[r2SCAN] Hf at the Σ9 (221)[1-10] symmetric tilt grain boundary in bcc Mo, substituting on the most compressed Mo site, one solute atom per 0.89 nm² (remark: this method missed its lab check): energy of the segregated solute minus that of the solute on a substitutional site in bulk Mo = 0.91 eV